Simulation summary

Compound & Space group & Case & Functional & Remark & Result \\
\hline
Ba₂LaNbO₆ & C2/m, no. 12 & - & PBEsol & doubtful: it includes the strain energy of another functional's geometry & E_form -3.19 eV/atom \\
MgZnSn2O6 & R3 & Al substituting for Sn (site 2 of 2), 1 in 8 & PBEsol & - & total spin moment per cell 1 μ_B; max. atomic spin moment ms 0.157 μ_B \\
diamond cubic Si & Fd-3m & (110) surface, 9.7 Å film, hydrogen-capped & PBE & - & ionisation energy 4.73 eV \\
Ti3Pd5 & P4/mmm & (110) surface, 7.0 Å film & r²SCAN & - & average DOS within approximately ±0.2 eV of the Fermi level 0.788 states/eV per atom \\
As4P3Br3 & Cm & - & HSE06@PBE & - & theoretical minimum vertical band gap 0.904 eV \\
CuP2 & P21/c & (110) surface, 10.6 Å film & r2SCAN+D3(BJ) & doubtful: it includes the strain energy of another functional's geometry & E_surf 1.09 J/m2 \\
PtInGa & F-43m, no. 216 & (110) slab, 10.9-Å-thick slab & PET-OMat-S (machine-learned potential) & - & E_surf 0.69 J/m2 \\
Mg₃AsP & Cmme, no. 67 & - & SevenNet-0 (machine-learned potential) & - & E_form -0.52 eV/atom \\